compound & symmetry & case & functional & remark & surface energy per unit area [J/m²] \\
\hline
BeCd3S2Te2 & R3m & (11-20) surface, 4.2 Å film & PBEsol & - & 0.26 \\
Pt8 Ta1 & I4/mmm & (110) face, 5.9 Å thick & WC & doubtful: it includes the strain energy of another functional's geometry & 2.22 \\
Al1 Rh2 Ta1 & I4/mmm & (100) face, 6.1 Å thick & r2SCAN & - & 2.53 \\
MgMn2F6 & R-3 & (0001) surface, 20.3 Å film & r2SCAN+rVV10 & doubtful: the cell's symmetry or starting geometry may have kept it from a lower structure & 0.45 \\
Be1 Na1 P1 & P4/nmm & (100) face, 11.2 Å thick & r2SCAN+D4 & - & 0.68 \\
Pt2 Ru1 Sc3 & P4/mmm & (110) face, 7.0 Å thick & PET-OMAD-S (machine-learned potential) & - & 1.63 \\
CaAl2Te4 & I422 & (100) surface, 12.0 Å film & r2SCAN & - & 0.15 \\
C1 O2 Ti6 & Pnnm & (001) face, 17.8 Å thick & MACE-MPA-0 (machine-learned potential) & - & 1.92 \\